Computed values

[HSE12s] cubic In₂Sr₆O (space group Fm-3m, no. 225): lowest zone-center optical phonon frequency (negative if imaginary) = -31.18 1/cm
[PET-OMat-S (machine-learned potential)] Mn4NO (space group I41md) (remark: not the ground state; doubtful: it relaxed to a cell whose proportions differ from the given one's by over 8%; without LO-TO splitting): maximum zone-center phonon frequency (no LO-TO splitting) = 421 1/cm
[MACE-MPA-0 (machine-learned potential)] rhombohedral IrSr₂Ge (space group R3m, no. 160): arithmetic mean of the Voigt and Reuss shear moduli = 10.76 GPa, Hill-averaged Young's modulus = 28.71 GPa, elastic stiffness constant C11 = 58.48 GPa, elastic stiffness constant C12 = 31.78 GPa, elastic stiffness constant C13 = 11.84 GPa, elastic stiffness constant C33 = 42.20 GPa
[SevenNet-l3i5 (machine-learned potential)] ZrNbO4 (space group I-4m2): formation enthalpy = -2.83 eV per atom
[HSEsol] monoclinic CrHf₅N₆ (space group C2/m, no. 12) (remark: not the ground state): calculated electronic band gap = 0.00 eV
[PET-OMat-S (machine-learned potential)] MgPbSSe (space group R3m): lowest zone-center optical phonon frequency (negative if imaginary) = 67.12 1/cm
[PBEsol] orthorhombic VGaO₄ (space group Cmcm, no. 63), +1.5% axial strain in the [100] direction: total energy per atom referenced to zero strain = 1.504 meV/atom, uniaxial stress σ (positive in tension) = 2.904 GPa
[SCAN] monoclinic BiCsF₄ (space group C2, no. 5) (remark: doubtful: it includes the strain energy of another functional's geometry): formation enthalpy = -2.67 eV per atom